DFT results

Calculations on monoclinic V$_{2}$TaAsS$_{6}$ [Cm] with r2SCAN (remark: doubtful: it includes the strain energy of another functional's geometry) yield a formation energy of -0.8 eV per atom.
With RPBE, we obtain for Ti5TaC4 [P3m1] (remark: doubtful: it includes the strain energy of another functional's geometry) a formation energy of -0.7 eV per atom.
Calculations on monoclinic ordered TlGaS$_{1.5}$Se$_{0.5}$ [Pm] with PBEsol (remark: doubtful: it includes the strain energy of another functional's geometry) yield a formation energy of -0.3 eV per atom.
Calculations on trigonal TiOTe [P3m1] with PBE yield a formation energy of -1.7 eV per atom.
Calculations on rhombohedral Al$_{4}$HfZrC$_{5}$ [R3m] with r2SCAN yield a formation energy of -0.6 eV per atom.
Calculations on tetragonal RuCuAl [I4mm] with PBE yield a formation energy of -0.2 eV per atom.
With PBE+U, we obtain for Co2MnMoO8 [C2/m] a formation energy of -1.6 eV per atom.
Calculations on cubic CuS [F$\bar{4}$3m] with LDA yield a formation energy of -0.3 eV per atom. In experiments on CuS (P63/mmc), the formation enthalpy is -53.1 kJ/mol (298 K).
With PBEsol, we obtain for InGaN2 [P3m1] (remark: doubtful: it includes the strain energy of another functional's geometry) a formation energy of -0.2 eV per atom.
With SevenNet-l3i5 (machine-learned potential), we obtain for ZrNbO4 [P21212] a formation energy of -2.8 eV per atom.
Calculations on cubic ordered In$_{0.75}$Ga$_{0.25}$P [P$\bar{4}$3m] with PBEsol (remark: doubtful: it includes the strain energy of another functional's geometry) yield a formation energy of -0.2 eV per atom.
Calculations on AlB2N3 [R32] with r²SCAN+rVV10 yield a formation energy of -0.9 eV per atom.